Formula & Space group & Method & Remark & Result & observed \\
\hline
Sc3Te4 & Pbam & r2SCAN+rVV10 & - & volume 28.5 Å³/atom & - \\
FrTl4Br5 & Immm & r2SCAN with spin–orbit coupling & - & valence spin splitting 0.00 meV; valence spin splitting coefficient α 0.00 eV Å; conduction spin splitting 0.00 meV; conduction spin splitting coefficient α 0.00 eV Å & - \\
Ba20Al5Ru7O44 & Pm & DFT (r2SCAN) & - & mean Bader charge (Ba) 1.59 e; mean Bader charge (Al) 2.55 e; mean Bader charge (Ru) 1.95 e; mean Bader charge (O) -1.32 e & - \\
CrVO4 & Imma & r2SCAN+U shifted to the HSE06 gap & - & refractive index at 589 nm (along a) 2.81; refractive index at 589 nm (along b) 2.88; refractive index at 589 nm (along c) 2.49 & - \\
AuSb2Xe2F12 & P-1 & r2SCAN+rVV10 & - & energy above hull 0.0 meV/atom; cohesive energy 3.14 eV/atom; density 5.17 g/cm³; formation energy with spin-orbit coupling -1.954 eV/atom & - \\
YSi3 & I4/mmm & DFT (r2SCAN) & - & elastic constant (C11) 150 GPa; elastic constant (C12) 63.7 GPa; elastic constant (C13) 56.6 GPa; elastic constant (C33) 182 GPa; elastic constant (C44) 54.0 GPa; elastic constant (C66) 50.8 GPa & - \\
Mg3HfPd12 & P4/mmm & DFT (r2SCAN) & - & unscreened plasma energy of free electrons 4.32 eV; least unscreened plasma energy over polarisations 3.73 eV; sunlight absorbed by an opaque piece 38 %; daylight through a 10 nm film 19 %; width of hyperbolic range 0.00 eV; mean interband ε2 from 800 to 2500 nm 34 & - \\
RbCu(SeO4)2 & C2/m & DFT (r2SCAN) & - & electron mass (along b) 1.3 m_e; electron mass (at 14° from the normal to the bc plane) 36 m_e & - \\
Tm2MgSe4 & Fd-3m & r2SCAN+rVV10 & - & electrons per atom (filled shells, Tm 5d) 1.8; electrons per atom (filled shells, Se 4p) 4.9; band centre from the valence band top (filled shells, Se 4p) -1.85 eV & - \\
Zr5Co4 & C2/m & DFT (r2SCAN) & - & elastic constant (C44) 19.8 GPa; elastic constant (C55) 34.7 GPa; elastic constant (C66) 43.9 GPa; elastic constant (C15) -4.1 GPa; elastic constant (C25) 1.7 GPa; elastic constant (C35) -14.4 GPa & - \\
Li3Ce3PaS8 & R-3m & DFT (r2SCAN) & - & mean electron mass 2.40 m_e & - \\
alpha-bismuth stannate & Cc & DFT (r2SCAN) & - & elastic constant (C44) 66.6 GPa; elastic constant (C55) 55.6 GPa; elastic constant (C66) 61.0 GPa; elastic constant (C15) 19.8 GPa; elastic constant (C25) -0.7 GPa; elastic constant (C35) 1.4 GPa & - \\
ordered In1.5Ga0.5Sn & Cmmm & DFT (r2SCAN) & - & plasma frequency 7.52 eV; rms Fermi velocity 11.3 ×10⁵ m/s; resistivity times mean free path 10.6 ×10⁻¹⁶ Ω m²; lowest plasma frequency 4.84 eV; highest plasma frequency 9.98 eV; resistivity times mean free path along best axis 6.45 ×10⁻¹⁶ Ω m² & - \\
Sc6Rh5Pt & Cmmm & DFT (r2SCAN) & - & nearest neighbours (Sc–Rh) 2.78 Å; nearest neighbours (Sc–Pt) 2.80 Å & - \\
iron borate & Pnma & r2SCAN+U & - & bulk over shear modulus 2.04; longitudinal sound speed 8.64 km/s; transverse sound speed 4.70 km/s; mean sound speed 5.25 km/s; Debye temperature 743 K; minimum lattice thermal conductivity 2.3 W/(m K) & FeBO3 (R-3c): Debye temperature = 830.2 K (single crystal, 298 K, from elastic constants, Hill average from single-crystal elastic constants, Brillouin scattering); FeBO3 (trigonal, R-3c): longitudinal speed of sound = 9.385 km/s (298 K, Hill average of single-crystal stiffnesses, Brillouin scattering), transverse speed of sound = 5.186 km/s (298 K, Hill average from measured single-crystal stiffnesses, Brillouin scattering) \\
TaNiB2 & Pnma & DFT (r2SCAN) & - & mean interband ε2 from 800 to 2500 nm 41 & - \\
Rb2LaPuO6 & Fm-3m & DFT (r2SCAN) & - & energy of formation -2.69 eV/atom & - \\
Ti4Zn2In5 & P2/m & DFT (r2SCAN) & - & unscreened plasma energy of free electrons 1.90 eV; least unscreened plasma energy over polarisations 1.42 eV; lowest plasmon 13.97 eV; sunlight absorbed by an opaque piece 47 %; daylight through a 10 nm film 26 %; width of hyperbolic range 0.00 eV & - \\
FePt2 & I4/mmm & DFT (r2SCAN) & metallic, and in good metals electrons carry most of the heat & electronic thermal conductivity by Wiedemann Franz at 300 K (PBEsol) 170 W/(m K); bulk over shear modulus 2.75; longitudinal sound speed 4.50 km/s; transverse sound speed 2.23 km/s; mean sound speed 2.50 km/s; Debye temperature 306 K; minimum lattice thermal conductivity 0.84 W/(m K) & - \\
La10Au3As8O10 & I4/m & DFT (r2SCAN) & - & electrons per atom (filled shells, As 4s) 1.7; band centre from the Fermi level (filled shells, As 4s) -10.82 eV; electrons per atom (filled shells, As 4p) 3.6; band centre from the Fermi level (filled shells, As 4p) -2.84 eV; electrons per atom (filled shells, O 2p) 4.7; band centre from the Fermi level (filled shells, O 2p) -4.32 eV & - \\
Ca3CeMn4O12 & Pm & r2SCAN+U & - & energy of formation -2.70 eV/atom & - \\
MgPd2As & Cmcm & DFT (r2SCAN) & - & states at the Fermi level per eV per atom of its element (Pd 4d) 0.23; states at the Fermi level per eV per atom of its element (As 4s) 0.054; states at the Fermi level per eV per atom of its element (As 4p) 0.48 & - \\
Zr3VRu4 & P4/mmm & DFT (r2SCAN) & - & mean spins with what they induce (V) 1.13 μB & - \\
Li2BaTiSe4 & I-42m & r2SCAN+rVV10 & - & electrons per atom (filled shells, Ba 5p) 6.0; band centre from the valence band top (filled shells, Ba 5p) -12.41 eV; electrons per atom (filled shells, Ti 3d) 2.6; band centre from the valence band top (filled shells, Ti 3d) -1.93 eV; electrons per atom (filled shells, Se 4p) 5.0; band centre from the valence band top (filled shells, Se 4p) -1.80 eV & - \\